DFT results

CH3C(CH3)N on Ni/Si-terminated NiSi(111) by rev-vdW-DF2 (remark: this method missed its lab check) -> formation energy (against CH4(g), NH3(g) and H2(g)) 1.58 eV
chlorine substituting for oxygen in amorphous indium zinc oxide with In:Zn = 1:1, at an O site originally bonded to Zn at 1.96 Å, In at 2.09 Å, In at 2.14 Å, Zn at 2.22 Å, Fermi level at the conduction band minimum, against ½Cl2 and ½O2 by DD-PBE0 (remark: a learned potential made the glass; not checked against measurements; one site in one model; includes a lasting rearrangement of the glass) -> formation energy (charge -1) 2.91 eV
CH3CH(C)CH3 adsorbed on Al/Co-terminated CoAl(110) by optB88-vdW//rev-vdW-DF2 (remark: the same calculation in rev-vdW-DF2 missed its lab check) -> formation energy (against CH4(g) and H2(g)) 2.24 eV
self-trapped holes (a peroxide at charge +2) in amorphous In-Ga oxide (In:Ga = 1:2), on atoms within a few Å of an O site at the top of the valence band, originally bonded to Ga at 1.87 Å, In at 2.02 Å, In at 2.05 Å, Fermi level at the conduction band minimum, against the perfect film by r2SCAN meta-GGA (remark: a learned potential made the glass; not checked against measurements, and a related check on crystals missed; a single hole may be bound too weakly; one site in one model) -> formation energy (charge +1) 1.63 eV
one extra H2O molecule (intact or dissociated into two OH groups) in amorphous In-Ga-Zn-O (In:Ga:Zn = 1:2:1), mean over sites beside voids, Fermi level at the conduction band minimum, against water vapour by HSE06 (relaxed in HSE06) (remark: a learned potential made the glass; not checked against measurements, and a related check on crystals missed; without dispersion) -> formation energy (charge 0, as two hydroxyls) -0.93 eV, formation energy (charge 0, as a whole molecule) -0.39 eV
Ta((CH3)3CN)(N(CH3)2)N adsorbed on N-terminated ε-TaN(10-11) by optB88-vdW//rev-vdW-DF2 (remark: the same calculation in rev-vdW-DF2 missed its lab check) -> formation energy (against Ta(s), CH4(g), NH3(g) and H2(g)) -0.14 eV
cyclic CCH(O)CH2CH2CCHCH2CH adsorbed on the Ir(111) surface by RPBE//rev-vdW-DF2 (remark: the same calculation in rev-vdW-DF2 missed its lab check) -> formation energy (against H2O(g), CH4(g) and H2(g)) 10.14 eV
F on O's site in amorphous InGaZnO4 (cooled at 3 K/ps), mean over sites, Fermi level at the conduction band minimum, against ½F2 and ½O2 by DD-PBE0 (remark: a learned potential made the glass; not checked against measurements; some sites trap no further electrons) -> formation energy (charge +1) -0.33 eV
N_O in amorphous In-Ga-Zn-O (In:Ga:Zn = 4:2:3), O site, bond lengths before defect formation: 1.83 Å to Ga, 2.03 Å to Zn, 2.18 Å to In, εF at CBM, vs. ½N2 and ½O2 by HSE06 hybrid DFT (remark: a learned potential made the glass; not checked against measurements, and a related check on crystals missed; a single hole may be bound too weakly; one site in one model) -> formation energy (charge 0) 4.40 eV
a Si vacancy near the interface of Si4O5N2 on Si(001), 3.3 Å into the Si from interface 2, at a site bonded to 4 Si, Fermi level at the VBM of Si, against Si by r2SCAN meta-GGA (remark: one site in one model; includes a wider rearrangement of the stack; probably a metastable form; not converged with the cell's size; not checked against measurements) -> formation energy (charge 0) 3.19 eV
Rh(111) with adsorbed SiHOC(CF3)(CHC(CF3)(O)) by RPBE//rev-vdW-DF2 (remark: the same calculation in rev-vdW-DF2 missed its lab check) -> formation energy (against H2O(g), CH4(g), SiH4(g), HF(g) and H2(g)) 10.24 eV
Cp adsorbed on Hf/N-terminated HfN(100) by optB88-vdW//rev-vdW-DF2 (remark: the same calculation in rev-vdW-DF2 missed its lab check; the program warned about an electronic state) -> formation energy (against CH4(g) and H2(g)) 3.87 eV
Cu(111) with adsorbed BOC(CF3)(CHC(CF3)(O)) by RPBE//rev-vdW-DF2 (remark: the same calculation in rev-vdW-DF2 missed its lab check) -> formation energy (against BH3(g), H2O(g), CH4(g), HF(g) and H2(g)) 11.31 eV
Ti(cyclo[CCHCHCHCH])(CH3)2Cp adsorbed on Si-terminated TiSi(210) (axes b < c < a) by optB88-vdW//rev-vdW-DF2 (remark: the same calculation in rev-vdW-DF2 missed its lab check) -> formation energy (against Ti(s), CH4(g) and H2(g)) 9.95 eV
interstitially incorporated N2 molecule in amorphous indium-gallium oxide (In:Ga molar ratio of 1:5), void-adjacent site where it sits as molecular N2 in charge state 0, neither N bonded to a metal, EF at the CBM, relative to N2 gas by HSE06 (relaxed in HSE06) (remark: a learned potential made the glass; not checked against measurements; without dispersion; one site in one model) -> formation energy (charge 0) 1.93 eV
Cu(CH3C(O)CHC(CH2)O)(acac) adsorbed on Al-terminated θ-CuAl2(001), acac: acetylacetonate by r2SCAN+rVV10//rev-vdW-DF2 (remark: the same calculation in rev-vdW-DF2 missed its lab check; the surface itself rearranges; a bond is so stretched that an adsorbate may be little more than its pieces) -> formation energy (against Cu(s), CH4(g), H2O(g) and H2(g)) 8.07 eV
C2H5 adsorbed on Ru(0001) by optB88-vdW//rev-vdW-DF2 (remark: the same calculation in rev-vdW-DF2 missed its lab check) -> formation energy (against CH4(g) and H2(g)) 0.82 eV
cyclo[CH2CH2CH2CH2CH] adsorbed on Al/Rh-terminated RhAl(110) by optB88-vdW//rev-vdW-DF2 (remark: the same calculation in rev-vdW-DF2 missed its lab check) -> formation energy (against CH4(g) and H2(g)) 3.77 eV
fluorine substituting for oxygen in amorphous gallium zinc oxide with Ga:Zn = 1:1, on O site, pre-defect bond distances 1.91 Å to Ga and 1.98/2.00/2.02 Å to Zn, EC − EF = 0, w.r.t. ½F2 and ½O2 by r2SCAN meta-GGA (remark: a learned potential made the glass; not checked against measurements; one site in one model; in a larger cell the conduction band may take its electrons) -> formation energy (charge -1) 0.95 eV
Nb(CH3O) adsorbed on Si-terminated NbSi2(10-12) by rev-vdW-DF2 (remark: this method missed its lab check) -> formation energy (against Nb(s), CH4(g), H2O(g) and H2(g)) -0.52 eV
C substituting for Si close to the interface between SiO2 and 4H-SiC(1-100), 1.1 Å into the 4H-SiC from interface 1, at a site bonded to 3 C + 1 O, Fermi level at the VBM of 4H-SiC, against graphite and Si by r2SCAN meta-GGA (remark: one site in one model; includes a wider rearrangement of the stack; its rebonding leaves an atom further out short of a bond; not checked against measurements) -> formation energy (charge +2) 5.61 eV
CNb (Fm-3m), neutral C vacancy by PBEsol on r2SCAN geometries (remark: not checked against measurements; the ideal crystal is unstable in this method) -> formation energy (against diamond) -0.06 eV
interstitial Cl in amorphous In-Ga oxide (In:Ga = 2:1), at a site where it rests at charge -1 as a chloride ion, with Cl bonded to Ga at 2.57 Å, In at 2.77 Å, In at 2.95 Å, Fermi level at the conduction band minimum, against ½Cl2 by r2SCAN meta-GGA (remark: a learned potential made the glass; not checked against measurements; one site in one model; includes a lasting rearrangement of the glass) -> formation energy (charge -1) -0.55 eV
an N vacancy near the interface of pseudomorphic Al0.25Ga0.75N on GaN(0001), 1.0 Å into the Al0.25Ga0.75N from interface 1, the Ga face, (0001), of GaN against Al0.25Ga0.75N, at a site bonded to 4 Ga, Fermi level at the VBM of GaN, against N2 molecules by HISS (remark: one site in one model; not checked against measurements) -> formation energy (charge +3) -0.78 eV, formation energy (charge +2) 0.16 eV, formation energy (charge +1) 1.04 eV, formation energy (charge 0) 4.69 eV, formation energy (charge -1) 8.39 eV